DFT results

* ScPdSn (P-62c), neutral Sn vacancy, 36-atom cell, from the pure elements: GGA-PBEsol defect formation enthalpy ΔH$_f$ 2.73 eV
* SrInBi2 (P4/mmm), neutral Bi vacancy, 32-atom cell, from the pure elements: GGA-PBEsol (remark: doubtful) defect formation enthalpy ΔH$_f$ 0.89 eV
* NiSiO$_3$ (C2/c), neutral nickel vacancy (4-fold site), 40-atom supercell, referenced to the pure elements: GGA-PBEsol defect formation enthalpy ΔH$_f$ 1.42 eV
* Sr$_2$PtPd$_3$Si$_4$ (C222), neutral nitrogen in an interstitial position, 30-atom supercell, referenced to the pure elements: GGA-PBEsol defect formation enthalpy ΔH$_f$ 0.20 eV